Simulation summary

Bi3PuS8Tl3 [R-3m, No. 166] by r2SCAN+rVV10 -> Tl 6s orbital occupancy per atom 1.9, thallium 6s band centre (filled states only, valence band top at zero) -4.33 eV, Tl 6p orbital occupancy per atom 0.9, Bi 6s orbital occupancy per atom 2.0, bismuth 6s band centre (filled states only, valence band top at zero) -10.01 eV, Bi 6p orbital occupancy per atom 2.1
In3Rh2Sc3 [P-62m, No. 189] by r2SCAN meta-GGA -> In 5p orbital occupancy per atom 2.3, barycentre of the filled part of the In 5p band referenced to the Fermi energy -2.72 eV
AuCa2Sn [P4/mmm, No. 123] by r2SCAN meta-GGA -> Au 5d orbital occupancy per atom 9.9, barycentre of the filled part of the Au 5d band referenced to the Fermi energy -4.22 eV, Sn 5s orbital occupancy per atom 1.7, barycentre of the filled part of the Sn 5s band referenced to the Fermi energy -7.13 eV, Sn 5p orbital occupancy per atom 3.9, barycentre of the filled part of the Sn 5p band referenced to the Fermi energy -1.72 eV
CrRh8 [I4/mmm] by r2SCAN meta-GGA -> Cr 3d orbital occupancy per atom 4.9, barycentre of the filled part of the Cr 3d band referenced to the Fermi energy -2.29 eV, Rh 4d orbital occupancy per atom 8.2, barycentre of the filled part of the Rh 4d band referenced to the Fermi energy -3.05 eV
Ce3NiPt2InSn2 [Amm2] by r2SCAN meta-GGA -> Pt 5d orbital occupancy per atom 8.9, barycentre of the filled part of the Pt 5d band referenced to the Fermi energy -3.57 eV, In 5s orbital occupancy per atom 1.1, barycentre of the filled part of the In 5s band referenced to the Fermi energy -5.63 eV, In 5p orbital occupancy per atom 2.1, barycentre of the filled part of the In 5p band referenced to the Fermi energy -2.43 eV
GaSb3Ti5 [P63/mcm, No. 193] by r2SCAN meta-GGA -> Ti 3d orbital occupancy per atom 3.1, barycentre of the filled part of the Ti 3d band referenced to the Fermi energy -1.84 eV, Ga 4s orbital occupancy per atom 1.2, barycentre of the filled part of the Ga 4s band referenced to the Fermi energy -7.02 eV, Ga 4p orbital occupancy per atom 2.4, barycentre of the filled part of the Ga 4p band referenced to the Fermi energy -3.42 eV
KLaP2S6 [P21/c, No. 14] by r2SCAN meta-GGA -> K 3p orbital occupancy per atom 6.0, potassium 3p band centre (filled states only, valence band top at zero) -12.45 eV, La 5d orbital occupancy per atom 1.6, La 4f orbital occupancy per atom 0.2, lanthanum 4f band centre (filled states only, valence band top at zero) -1.12 eV, P 3p orbital occupancy per atom 2.9
As2K4O16U3 [P21/c, No. 14] by r2SCAN meta-GGA -> K 3p orbital occupancy per atom 6.0, potassium 3p band centre (filled states only, valence band top at zero) -11.33 eV, U 6d orbital occupancy per atom 1.7, uranium 6d band centre (filled states only, valence band top at zero) -3.29 eV, U 5f orbital occupancy per atom 2.5, uranium 5f band centre (filled states only, valence band top at zero) -1.80 eV